First-principles data

We ran PBEsol on HSE06 geometries on technetium on the titanium site (Tc_Ti) in rutile (titanium(IV) oxide) (charge -1, spin 1, about D2h symmetry, nucleus: O with 3 Ti at 1.93 to 1.99 Å, 5.39 Å from the atom with the most spin, mean of 4 alike) and found that its Fermi contact hyperfine coupling a_iso of ¹⁷O is -0.18 MHz, its anisotropic ¹⁷O hyperfine coupling constant b (A∥ = a + 2b) is -0.21 MHz and its net unpaired spin inside the atomic Voronoi polyhedron is 0.003 electrons.

We ran DD-PBE0 on HSE06 geometries on aluminum on the gallium site neighboring iron on the gallium site (Al_Ga–Fe_Ga) in wurtzite gallium mononitride (space group No. 186) (charge 0, spin 5/2, about C1 symmetry, nucleus: Ga with 4 N at 1.94 to 1.95 Å, 3.18 Å from the atom with the most spin, the lower in isotropic coupling's size of 2 such) and found that its e²qQ/h for ⁶⁹Ga is 3.53 MHz and its net unpaired spin inside the atomic Voronoi polyhedron is 0.009 electrons.

We ran r²SCAN on HSE06 geometries on carbon on the oxygen site neighboring potassium at an interstitial site (C_O–K_i) in α-quartz silicon(IV) oxide (space group No. 154) (charge 0, spin 1/2, about C1 symmetry, nucleus: O with 2 Si at 1.61 to 1.62 Å, 2.79 Å from the atom with the most spin) and found that its ¹⁷O NQCC is -5.04 MHz and its net unpaired spin inside the atomic Voronoi polyhedron is 0.027 electrons.

We ran harmonic transition-state theory on optB88-vdW//rev-vdW-DF2 on the conversion of adsorbed CH3CH2OH to adsorbed CH3CH2O plus adsorbed hydrogen on Rh(111) covered beforehand by 1.3 hfac per nm² (1.57 nm² cell, hfac: hexafluoroacetylacetonate) (remark: the same calculation in rev-vdW-DF2 missed its lab check on clean surfaces' barriers) and found that its log10 of the forward rate constant in s⁻¹ at 200 °C is 2.8, its log10 of the forward rate constant in s⁻¹ at 300 °C is 4.6, its log10 of the forward rate constant in s⁻¹ at 400 °C is 5.9 and its log10 of the backward rate constant in site⁻¹ s⁻¹ at 300 °C and unit coverages is 4.0.